(Mg, Mo)-codoped w-GaN with Mg on 6.25% and Mo on 2.08% of cation sites, unstressed, disorder represented by a single Ga44Mg3MoN48 quasirandom cell
functional: r2SCAN+rVV10
mean bond length of Mo: 1.871 Å